| Compound | Case | Theory | Remark | Initial-state shift in O 1s core-electron binding energy (ΔCEBE) from its perfect-crystal value, for a single atom 4.2 Å from the defect center [eV] |
|---|---|---|---|---|
| monoclinic ZrO<sub>2</sub> | titanium-calcium pair (TiZr–CaZr), in the q = -2 charge state | r2SCAN meta-GGA | such values missed their lab check | -0.73 |